- Lu2S3 (R-3c), (0001) surface, 12.0 Å film: r2SCAN+rVV10 electron affinity (EA) 4.86 eV
- barium lead arsenide Ba2PbAs2 (Cmc2_1), (100)-oriented surface, 6.7 Å slab: GGA-PBEsol electron affinity (EA) 3.00 eV
- GaPSe4 (I-4), (100) surface, 9.0 Å film: GGA-PBE electron affinity (EA) 4.58 eV
- BiSbSe2Te, two-dimensional crystal: HSE electron affinity (EA) 4.76 eV
- Al3As2Sb(11-20) (P3m1), 8.3 Å slab: GGA-PBEsol electron affinity (EA) 4.32 eV
- SSeTi, Ti-site Fe (FeTi) in a sheet, Fe doping level: 8.33%: GGA-PBEsol electron affinity (EA) 5.86 eV
- hafnium zirconium selenide Hf4ZrSe10 (C2/m), two-dimensional crystal, 1L: vdW-DF-C09 electron affinity (EA) 5.10 eV
- SSeW (P-3m1), two-dimensional crystal, thickness of 5 layers: optB88-vdW (remark: doubtful) electron affinity (EA) 4.39 eV
- beta-silicon nitride(0001), 4.4 Å slab: GGA-PBEsol electron affinity (EA) 4.64 eV; vs observed: Si3N4 (amorphous): electron affinity = 2.1 eV
- cesium scandium indium fluoride Cs2ScInF6 (Fm-3m), (110)-oriented surface, 13.4 Å slab: GGA-PBE electron affinity (EA) 1.84 eV
- CuPt-ordered InAlP2 (R3m), (11-20) surface, 4.1 Å film: LAK electron affinity (EA) 3.54 eV
- α-quartz GeO2 (P3221), (0001) surface, 5.8 Å film: HSE electron affinity (EA) 5.90 eV